Simulation summary

[scalar-relativistic MP2] isolated neutral Sb–Ba atom pair, collision: head-on, energy: CM frame, electronic state: lowest found (remark: not checked against measurements): distance of closest approach r_0 at E = 1000 eV = 0.748 Å, distance of closest approach r_0 at E = 3000 eV = 0.537 Å
[scalar-relativistic ωB97M-V] pair of neutral Y atoms in vacuum, collision: head-on, energy: CM frame, electronic state: lowest found (remark: not checked against measurements): distance of closest approach r_0 at E = 1 eV = 2.150 Å, distance of closest approach r_0 at E = 3 eV = 1.980 Å, distance of closest approach r_0 at E = 10 eV = 1.743 Å, distance of closest approach r_0 at E = 30 eV = 1.479 Å, distance of closest approach r_0 at E = 100 eV = 1.178 Å, distance of closest approach r_0 at E = 300 eV = 0.910 Å
[scalar-relativistic r²SCAN] isolated neutral Sn–W atom pair, collision: head-on, energy: CM frame, electronic state: lowest found (remark: not checked against measurements): distance of closest approach r_0 at E = 300 eV = 0.986 Å, distance of closest approach r_0 at E = 1000 eV = 0.741 Å, distance of closest approach r_0 at E = 3000 eV = 0.546 Å
[scalar-relativistic CCSD(T)] isolated neutral Rb–Ta atom pair, collision: head-on, energy: CM frame, electronic state: lowest found (remark: not checked against measurements): distance of closest approach r_0 at E = 300 eV = 0.935 Å, distance of closest approach r_0 at E = 1000 eV = 0.688 Å